DFT results

With GGA-PBE, we obtain for CdHfO3 (R32) an average volume per atom of 13.6 Å³ per atom.
Calculations on CsNaV2O6 (I4/m) with r²SCAN yield an average volume per atom of 18.8 Å³ per atom.